According to HISS, a Si dangling bond (backed by three O) near the interface of nitrided SiO2 on Si0.75Ge0.25(110) strained to Si (6.1 Å into the amorphous SiO2 from interface 1, total charge 0, reaction: Si• + HF → Si-F + H) (remark: one path at one site in one model; the released atom ends up bonded, not free; the reactants have a lower arrangement; not checked against measurements) has a forward activation energy of 1.00 eV and a total-energy change from initial to final state of -1.80 eV. According to HISS, an intact Si–Si bond near the interface between SiO2 and relaxed Si0.5Ge0.5(001) (0.7 Å into the Si0.5Ge0.5 from interface 2, total charge 0, reaction: Si-Si + H2O → Si-OH + H-Si) (remark: one path at one site in one model; not checked against measurements) has a forward activation energy of 2.10 eV, a backward barrier of 1.84 eV and a total-energy change from initial to final state of 0.26 eV.